Calculated properties

| compound | system | functional | remark | atomic binding energy to the surface, referenced to the atom in vacuum (positive if bound) [eV] |
|---|---|---|---|---|
| single Ti adatom on bare CoSi2(111), ending in a Si-Co-Si trilayer | unreacted with the surface | RPBE | the same calculation in r2SCAN+rVV10 missed its lab check | 6.01 |
| one tin atom adsorbed on a 1T-phase HfS2 monolayer | unreacted with the surface | PBEsol | the same calculation in r2SCAN+rVV10 missed its lab check; the program warned about an electronic state | 2.68 |
| single Bi adatom on clean GaAs(110) | unreacted with the surface | rev-vdW-DF2 | the same calculation in r2SCAN+rVV10 missed its lab check | 2.05 |
| a single Bi adatom on Si(111), with one CH3 on each top Si atom | unreacted with the surface | rev-vdW-DF2 | the same calculation in r2SCAN+rVV10 missed its lab check | 0.16 |
| Sb adatom on Ir(111) | unreacted with the surface | r2SCAN+rVV10 | this method missed its lab check | 4.82 |
| single Sb adatom on bare rutile TiO2(110) | unreacted with the surface | PBEsol | the same calculation in r2SCAN+rVV10 missed its lab check; depends on the slab's thickness | 1.61 |
| isolated Re adatom on Mo(110) with a 0.5 ML (2×1) overlayer of O occupying threefold hollow sites | reacted surface configurations included | PBEsol | the same calculation in r2SCAN+rVV10 missed its lab check; it reacts with the surface, and a lower structure may well be missing | 5.70 |
| Zn adatom on Ti(0001) | unreacted with the surface | r2SCAN+rVV10 | this method missed its lab check; the slab's magnetism may be an artefact | 1.71 |
| lone Sb adatom on bare wurtzite ZnO(10-10) | unreacted with the surface | rev-vdW-DF2 | the same calculation in r2SCAN+rVV10 missed its lab check | 1.92 |
| one W adatom on the clean monoclinic ZrO2(-111) surface | unreacted with the surface | r2SCAN+rVV10 | this method missed its lab check; rests on an intact structure that is metastable against reacting with the surface | 2.45 |
| single Rh adatom on bare hexagonal La2O3(0001) | unreacted with the surface | PBEsol | the same calculation in r2SCAN+rVV10 missed its lab check | 3.11 |
| one nickel atom adsorbed on a 1T-phase PtSe2 monolayer | unreacted with the surface | r2SCAN+rVV10 | this method missed its lab check | 2.71 |
| one Rh adatom on the clean monoclinic WO3(001) surface | unreacted with the surface | r2SCAN+rVV10 | this method missed its lab check | 3.49 |
| Pt adatom on Rh(111) | unreacted with the surface | PBEsol | the same calculation in r2SCAN+rVV10 missed its lab check; the program warned about an electronic state | 5.23 |
| single Zn adatom on one-layer WS2 | unreacted with the surface | rev-vdW-DF2 | the same calculation in r2SCAN+rVV10 missed its lab check | 0.15 |
| lone Ir adatom on pristine Ge(100) (asymmetric dimers, p(2×2) periodicity) | reacted surface configurations included | rev-vdW-DF2 | the same calculation in r2SCAN+rVV10 missed its lab check; may include a change of the surface itself; an atom lies within the surface; it reacts with the surface, and a lower structure may well be missing | 7.19 |
| single Nb adatom on one-layer MoTe2 | unreacted with the surface | HSE06+D3(BJ)//r2SCAN+rVV10 | the same calculation in r2SCAN+rVV10 missed its lab check; rests on an intact structure that is metastable against reacting with the surface | 2.48 |
| single Sb adatom on clean RuO2(110) | unreacted with the surface | PBEsol | the same calculation in r2SCAN+rVV10 missed its lab check; the slab's magnetism may be an artefact | 3.12 |